Computed values

formula  symmetry  case  functional  remark  result
free-standing (010) slab of polar orthorhombic (Pca21) ZrO<sub>2</sub> with 6 cation layers  -  polar axis along c, 1 O per surface replaced by 2 Cl each, per 27 Å² cell  one-shot HSE06 on r2SCAN+rVV10 orbitals and geometries  not checked against measurements; the bare film is only metastable  energy change from the bare film (per O replaced by 2 Cl, taking up HCl and giving off H2O, negative if favorable) -1.375 eV; change in ionisation energy from the bare film (from the bulk band edge, mean of both faces) 1.26 eV
Al  Fm-3m, No. 225  randomly distributed substitutional Nb on Al sites, 12.0 defects per 100 lattice sites  PBEsol  -  density of states at the Fermi level 0.46 states/(eV atom)